Calculated properties

tetragonal NaMoCl6 [#84]
functional: r2SCAN+U+rVV10
electron mass (in the ab plane): 4.5 m_e
electron mass (along c): 4.0 m_e

trigonal Na2CoAuH6 [#164]
functional: r2SCAN
electron mass (in the ab plane): 0.66 m_e
electron mass (along c): 0.45 m_e

monoclinic CsCdVCl6 [#5]
functional: r2SCAN+U+rVV10
electron mass (along a): 7.3 m_e

rhombohedral Na2TbInCl6 [#146]
functional: r2SCAN+rVV10
electron mass (in the ab plane): 4.7 m_e
electron mass (along c): 2.4 m_e

hexagonal Ca3AgHf3F20 [#176]
functional: r2SCAN
electron mass (along c): 0.37 m_e

tetragonal ZnHfN2 [#141]
functional: r2SCAN
electron mass (in the ab plane): 0.30 m_e
electron mass (along c): 0.78 m_e

monoclinic C5H5BClNO2 [#14]
functional: r2SCAN+rVV10
electron mass (along c): 3.4 m_e
electron mass (along b): 3.5 m_e
electron mass (normal to the bc plane): 15 m_e

Hf2ON2 [P1]
functional: r2SCAN
electron mass (at 21° from [110]): 0.64 m_e
electron mass (at 15° from [101]): 0.66 m_e
electron mass (at 5° from [1−1−1]): 0.69 m_e

triclinic C20H16N4O4 [#2]
functional: r2SCAN+rVV10
electron mass (at 3° from a): 3.3 m_e
electron mass (at 11° from [1−1−1]): 9.3 m_e
electron mass (at 6° from [01−1]): 33 m_e

monoclinic AgVO2F2 [#11]
functional: r2SCAN
electron mass (along b): 0.92 m_e
electron mass (along a): 8.5 m_e

rhombohedral K2MnGeF6 [#148]
functional: r2SCAN+U
electron mass (in the ab plane): 1.0 m_e
electron mass (along c): 3.7 m_e

RbTmSnI6 [P312]
functional: r2SCAN+rVV10
electron mass (in the ab plane): 1.7 m_e
electron mass (along c): 2.6 m_e

hexagonal MnV4S8 [#194]
functional: r2SCAN
electron mass (in the ab plane): 1.5 m_e
electron mass (along c): 0.84 m_e

monoclinic In2H2Te2SO11 [#15]
functional: r2SCAN+rVV10
electron mass (at 13° from the normal to the ab plane): 0.68 m_e
electron mass (along b): 1.3 m_e
electron mass (at 13° from a): 1.3 m_e

monoclinic PbIn2I8 [#12]
functional: r2SCAN+rVV10
electron mass (along a): 0.34 m_e
electron mass (along b): 0.42 m_e
electron mass (normal to the ab plane): 3.9 m_e

rhombohedral CsNa2SbCl6 [#146]
functional: r2SCAN+rVV10
electron mass (in the ab plane): 2.2 m_e
electron mass (along c): 5.4 m_e

RbHoSnBr6 [P312]
functional: r2SCAN+rVV10
electron mass (in the ab plane): 1.4 m_e
electron mass (along c): 1.7 m_e

triclinic C14H19N7 [#2]
functional: r2SCAN+rVV10
electron mass (at 13° from c): 4.2 m_e
electron mass (at 13° from the normal to the bc plane): 8.6 m_e
electron mass (at 5° from the normal to the ac plane): 14 m_e

trigonal Rb2LiRuCl6 [#164]
functional: r2SCAN+rVV10
electron mass (in the ab plane): 5.4 m_e

rhombohedral K2Ag2MgCl6 [#166]
functional: r2SCAN+rVV10
electron mass (in the ab plane): 0.33 m_e
electron mass (along c): 0.67 m_e

monoclinic LiLaNpO5 [#15]
functional: r2SCAN
electron mass (along [101]): 1.9 m_e

trigonal NiPdCl6 [#163]
functional: r2SCAN+U+rVV10
electron mass (in the ab plane): 5.5 m_e
electron mass (along c): 3.6 m_e

rhombohedral antimony sulfide [#166]
functional: r2SCAN+rVV10
electron mass (in the ab plane): 0.18 m_e
electron mass (along c): 1.8 m_e

orthorhombic KLiThTe3 [#63]
functional: r2SCAN+rVV10
electron mass (along a): 0.40 m_e
electron mass (along b): 0.89 m_e
electron mass (along c): 1.8 m_e